Calculated properties

* low quartz (silica), B–Cu defect pair (B_Si–Cu_i), charge +1, C1 symmetry, local vibrational mode: the 2nd highest of 3, mostly of atoms other than the defect's B, in a phonon gap: HSE06 at r2SCAN's lattice (remark: its lab check passed, but had no case like this) harmonic wavenumber ν̃ 975 cm-1
* bare a-InGaZnO4 surface, O atom (bonded to Mo) of intact adsorbed MoO2Cl2, surface coverage 0.86 nm⁻²: HSE06 ΔSCF on r2SCAN+rVV10 geometries (remark: not checked against measurements; one small patch, and a learned potential made the glass; partly dissociated, with a bond stretched by over 18%; at best metastable, as a reacted form is lower; less sure, as electrons probably drifted into a level that the hole pulls down) O 1s binding energy shift relative to O bonded to Mo in gas-phase MoO2Cl2 -0.99 eV
* isolated Bi atom on free-standing monolayer 1H-MoS2 with one Re-for-Mo substitution, where the atom settles on the sheet: r2SCAN+rVV10 (remark: the spin state depends on the k-mesh) Hirshfeld magnetic moment of Bi 2.54 μB, M_tot 2 μB
* free-standing (101) slab of tetragonal (P42/nmc) HfO2 with 8 cation layers, both surfaces with 4 × (2 F in place of one O) per 45 Å² cell each, indexed to a 3.6 Å × 3.6 Å × 5.2 Å cell: r2SCAN+rVV10 (remark: not checked against measurements; it may have no barrier to the lower form; only metastable) average bond length d_avg of O coordinated to 3 metal atoms at the surface with higher E_vac 2.07 Å, average partial charge (Bader) of O with cation coordination number 3 at the higher-vacuum-level termination -1.28 e, average bond length d_avg of O coordinated to 4 metal atoms at the surface with higher E_vac 2.23 Å, average partial charge (Bader) of O with cation coordination number 4 at the higher-vacuum-level termination -1.32 e
* the transition state for diffusion of H into the Ru(0001) surface, 1.7 H atoms/nm², between its most stable site up to 2.15 Å deep and that 2.15 to 4.3 Å deep: rev-vdW-DF2 H vibrational frequency (lower of two transverse modes, frozen lattice) 1784 cm-1, upper transverse-mode frequency of hydrogen in the rigid-lattice approximation 1789 cm-1
* Si (silicon), B–Mn defect pair (B_Si–Mn_i), charge 0, spin 2, about Cs symmetry, nucleus: Mn with 1 B at 2.25 Å and 9 Si at 2.41 to 2.81 Å, part of the defect and with the most spin: hybrid DFT (HSE06) (remark: not checked against measurements) manganese-55 quadrupolar coupling constant -31.9 MHz, nuclear quadrupole coupling asymmetry η 0.23
* the aqueous equilibrium [Sn(H2O)5]²⁺ + NO3⁻ ⇌ [Sn(NO3)(H2O)3]⁺ + 2 H2O, ligand, in any protonation state: nitrate: ωB97M-V/SMD//B3LYP-D4 with no outer waters (remark: this method missed its lab check; the method's mean absolute error on like measurements is 8.1 log units) base-10 logarithm of the binding constant K at 25 °C 3.7, Δ_rG° at 25 °C -21.3 kJ mol⁻¹